[r2SCAN+U+rVV10] Fe2GeI8 in C2/m: T_CW = -141 K
[r2SCAN+U] LiNbO3-type FeScO3: shortest Fe–O distance = 1.96 Å, shortest Sc–O distance = 2.07 Å